DFT results

When the recoil ejection of InF from the surface of initially bare amorphous InGaZnO4, then modified (O replaced by 2 F: 7.7 per nm²) (kick along the outward normal to the group InF as a whole with ligands that it shared with its neighbours, which has 2 In-O, 3 In-F and 1 F-Zn bonds to the surface and whose In lies 1.78 Å below the highest atom, 1.16 nm² cell at 0 K) is calculated with r2SCAN molecular dynamics (remark: not checked against measurements; may be off, as the trajectory didn't conserve energy well; a learned potential made the glass), the estimated outward kinetic energy Ek retained by InF3 after ejection by a recoil of 9.486 eV is 0.18 eV.